First-principles data

V atom occupying an Ir site in amorphous Ir$_{45}$Ta$_{55}$, site average; r²SCAN (remark: not checked against measurements; a learned potential made the glass; only 2 sites gave a value); formation energy of the substitutional atom, bulk V and Ir references 0.80 eV
4H-SiC (No. 186), Si-Si pair (Si$_{C}$–Si$_{C}$), 4H polytype, charge +2, Cs symmetry, local vibrational mode: the 2nd highest of 3, mostly of atoms other than the defect's Si, in a phonon gap; r²SCAN; E$_{kin}$(atom)/E$_{kin}$(mode) for one Si at 2.52 Å from the defect Si 0.35; normalised kinetic energy distribution (KED) weight of the Si atom contributing more to the mode out of 2 nearby 0.18; fractional contribution of a nearby silicon atom to the kinetic energy of the mode (lesser of 2 such contributions) 0.16; kinetic energy distribution (KED) fraction for the Si atom in the defect 0.07; E$_{kin}$(atom)/E$_{kin}$(mode) for one Si at 2.18 Å from the defect Si 0.04